First-principles data

Crystal  Space group  Functional  Remark  net spin moment [μB/atom]  measured
hexagonal Ba₅Ru₂O₉I₂  P6₃/mmc  r2SCAN+rVV10  -  0.00  -
monoclinic ReI₃  C2/m  r2SCAN+rVV10  -  0.00  -
Sn7O8  P21/c  DFT (r2SCAN)  -  0.00  -
monoclinic Y₄Hf₅N₁₀  P2/m  DFT (LDA)  -  0.00  -
NaCu6Rh9O18  P31m  DFT (r2SCAN)  the magnetic order is undecided  0.00  -
SrGeO3  P-1  hybrid DFT (HSE06)  -  0.00  -
cubic Ni₂₀Al₃B₆  Fm3̄m  DFT (r2SCAN)  -  0.00  -
trigonal Mg₃Ga₈As₁₀  P3m1  DFT (r2SCAN)  -  0.00  -
Mn5Ge2  Ibam  DFT (r2SCAN)  the magnetic order is undecided  0.36  Mn5Ge2 (κ, low-temperature phase): saturation moment per atom = 0.14 μB (100 K, N-type ferrimagnet, compensation point 395 K)
ScAlB2O6  C2/c  DFT (r2SCAN)  -  0.00  -
(NH4)4Rb4NaCd6InF24  P-1  r2SCAN+rVV10  -  0.00  -
Ti5Ni2Cd2  I4/mmm  DFT (r2SCAN)  the magnetic order is undecided  0.12  -
tetragonal WAlSi  P4/nmm  DFT (r2SCAN)  -  0.00  -
hexagonal Sr₅Al₅Ge  P6̄m2  r2SCAN+rVV10  -  0.00  -
Hf3As3Te  I-43m  DFT (r2SCAN)  -  0.00  -
Hg2(BF4)F3  R-3  HSE06+D3  -  0.00  -
orthorhombic Tl₂ZrO₃  Pnma  DFT (r2SCAN)  -  0.00  -
trigonal Na₂Yb₂Th₅  P3̄m1  r2SCAN+rVV10  -  0.00  -
K2Sc12Ge3PS11  C2  DFT (r2SCAN)  -  0.00  -
CoSn  P6/mmm  DFT (r2SCAN)  -  0.00  -
monoclinic Sc₂Ti₄GeO₁₃  Cm  DFT (r2SCAN)  -  0.00  -
ScZr4N4  I4/m  DFT (r2SCAN)  -  0.00  -
orthorhombic Sn₃VMo₃SbO₁₆  Cmm2  DFT (r2SCAN)  the magnetic order is undecided  0.14  -
rhombohedral Zn₁₆PdSn₁₅O₄₈  R3  r2SCANh  -  0.00  -